crystal, symmetry, system, method, remark, result
tetragonal BaTiO3, P4mm, "As on O's site, on the 1b site with 2 Ti neighbours at a mean 2.05 Å", r²SCAN, the perfect host is probably unstable at 0 K; the spin is unsure, "number of unpaired electrons (q = +5) 0.0; number of unpaired electrons (q = +3) 0.0; number of unpaired electrons (q = 0) 1; number of unpaired electrons (q = -1) 0.0; local magnetic moment on the As atom in charge state 0, within its PAW sphere 0.38 μB"
Si2CN4, Aea2, Al_i, r²SCAN, the spin is unsure; a lower state may be missing, number of unpaired electrons (q = +3) 0.0; number of unpaired electrons (q = +1) 0.0; number of unpaired electrons (q = 0) 1; number of unpaired electrons (q = -1) 0.0; number of unpaired electrons (q = -3) 0.0; number of unpaired electrons (q = -4) 1
InAl7N8, Cm, "Sn_Al, atomically ordered alloy, substitution at the 2a Wyckoff site, 4 neighbouring N atoms, average site–N distance 1.91 Å", r²SCAN, -, number of unpaired electrons (q = +1) 0.0; number of unpaired electrons (q = 0) 1
zincblende InAs, F-43m, Na_In, r²SCAN+rVV10, the spin is unsure, "number of unpaired electrons (q = -1) 1; local magnetic moment on the Na atom in charge state -1, within its PAW sphere 0.01 μB"
zincblende GeSi, F-43m, Ru_Si, r²SCAN, the spin is unsure, "number of unpaired electrons (q = 0) 0.0; number of unpaired electrons (q = -1) 1; local magnetic moment on the Ru atom in charge state -1, within its PAW sphere 0.42 μB"
bromellite (BeO), -, Cl_O, r²SCAN, -, "number of unpaired electrons (q = +1) 0.0; number of unpaired electrons (q = 0) 1; number of unpaired electrons (q = -1) 0.0; local magnetic moment on the Cl atom in charge state 0, within its PAW sphere 0.00 μB"
c-BN, -, Ta_i, r²SCAN, the spin is unsure; a lower state may be missing, "number of unpaired electrons (q = +3) 0.0; number of unpaired electrons (q = +2) 1; number of unpaired electrons (q = +1) 0.0; number of unpaired electrons (q = -1) 0.0; local magnetic moment on the Ta atom in charge state +2, within its PAW sphere 0.13 μB"
zincblende InP, F-43m, Ni_i, r²SCAN+rVV10, a lower state may be missing, "number of unpaired electrons (q = +1) 1; number of unpaired electrons (q = 0) 0.0; local magnetic moment on the Ni atom in charge state +1, within its PAW sphere 0.59 μB"
cubic AlSb, -, Fe_Al, r²SCAN+rVV10, -, "number of unpaired electrons (q = 0) 5; number of unpaired electrons (q = -1) 4; number of unpaired electrons (q = -2) 3; local magnetic moment on the Fe atom in charge state 0, within its PAW sphere 3.53 μB; local magnetic moment on the Fe atom in charge state -1, within its PAW sphere 3.27 μB; local magnetic moment on the Fe atom in charge state -2, within its PAW sphere 2.74 μB"
bixbyite In2O3, Ia-3, N_O, r²SCAN, the spin is unsure, number of unpaired electrons (q = +3) 2; number of unpaired electrons (q = +2) 1; number of unpaired electrons (q = +1) 0.0; number of unpaired electrons (q = 0) 1; number of unpaired electrons (q = -1) 0.0
YAl3N4, Cm, "Co on Y's site, an ordered alloy", r²SCAN, -, "number of unpaired electrons (q = +2) 0.0; number of unpaired electrons (q = 0) 4; number of unpaired electrons (q = -1) 3; local magnetic moment on the Co atom in charge state 0, within its PAW sphere 2.76 μB; local magnetic moment on the Co atom in charge state -1, within its PAW sphere 2.45 μB"
Cu2O, Pn-3m, N_i, r²SCAN, the spin is unsure; a lower state may be missing, number of unpaired electrons (q = +1) 2; number of unpaired electrons (q = 0) 1; number of unpaired electrons (q = -2) 1
GeSi3, P-4m2, "Sc_Ge, ordered alloy", r²SCAN, -, "number of unpaired electrons (q = +1) 0.0; number of unpaired electrons (q = 0) 1; number of unpaired electrons (q = -1) 0.0; local magnetic moment on the Sc atom in charge state 0, within its PAW sphere 0.19 μB"
zircon-type HfSiO4, -, As_Hf, r²SCAN, -, "number of unpaired electrons (q = +1) 0.0; number of unpaired electrons (q = 0) 1; number of unpaired electrons (q = -1) 0.0; number of unpaired electrons (q = -2) 1; number of unpaired electrons (q = -3) 0.0; local magnetic moment on the As atom in charge state -2, within its PAW sphere 0.46 μB"
rutile MgF2, P42/mnm, Y on Mg's site, r²SCAN, -, number of unpaired electrons (q = +1) 0.0; number of unpaired electrons (q = 0) 1
cubic BAs, -, Ru_B, r²SCAN, the spin is unsure, "number of unpaired electrons (q = +1) 0.0; number of unpaired electrons (q = 0) 1; number of unpaired electrons (q = -1) 0.0; local magnetic moment on the Ru atom in charge state 0, within its PAW sphere 0.46 μB"
macedonite (PbTiO3), -, "H_O, at the 1b Wyckoff position with 1 Ti nearest neighbours, average distance 1.76 Å", r²SCAN, -, number of unpaired electrons (q = +1) 0.0; number of unpaired electrons (q = 0) 1
wurtzite AlN, -, Pb_Al, r²SCAN, -, "number of unpaired electrons (q = +1) 0.0; number of unpaired electrons (q = 0) 1; number of unpaired electrons (q = -1) 0.0; local magnetic moment on the Pb atom in charge state 0, within its PAW sphere 0.15 μB"
rutile TiO2, P42/mnm, interstitial B, r²SCAN, a lower state may be missing, number of unpaired electrons (q = +3) 0.0; number of unpaired electrons (q = +2) 1
rutile SnO2, P42/mnm, W_i, r²SCAN, the spin is unsure; a lower state may be missing; the guest may have taken a host atom's site, number of unpaired electrons (q = +6) 0.0
zinc-blende GaP, F-43m, interstitial Si, r²SCAN, the spin is unsure; a lower state may be missing; the guest may have taken a host atom's site, "number of unpaired electrons (q = 0) 0.0; number of unpaired electrons (q = -1) 1; number of unpaired electrons (q = -2) 0.0; local magnetic moment on the Si atom in charge state -1, within its PAW sphere 0.02 μB"
β-Si3N4, -, Ca_Si, r²SCAN, the spin is unsure, "number of unpaired electrons (q = 0) 2; number of unpaired electrons (q = -1) 1; number of unpaired electrons (q = -2) 0.0; local magnetic moment on the Ca atom in charge state 0, within its PAW sphere -0.01 μB; local magnetic moment on the Ca atom in charge state -1, within its PAW sphere 0.00 μB"
Pb2ZrTiO6, R3m, Mo_i, r²SCAN, the spin is unsure; a lower state may be missing, number of unpaired electrons (q = +6) 0.0; number of unpaired electrons (q = +5) 1; number of unpaired electrons (q = +4) 2; number of unpaired electrons (q = +3) 3; number of unpaired electrons (q = +2) 4; number of unpaired electrons (q = +1) 3
CaF2, Fm-3m, interstitial As, r²SCAN, a lower state may be missing; the spin is unsure, number of unpaired electrons (q = -2) 1; number of unpaired electrons (q = -3) 0.0